First-principles data

At the r²SCAN level, Ti$_4$NbC$_3$N$_2$ (R$\bar{3}$m) shows a net magnetization of 0.00 Bohr magnetons per atom.
At the r²SCAN level, NaSi2 (P-3m1) shows a net magnetization of 0.00 Bohr magnetons per atom.
According to r2SCAN+U, Sr$_2$WO$_5$ (Pna2$_1$) has a net magnetization of 0.00 Bohr magnetons per atom.
According to r²SCAN, Sr$_3$Mg$_2$CdZn$_3$Sb$_6$ (P2/m) has a net magnetization of 0.00 Bohr magnetons per atom.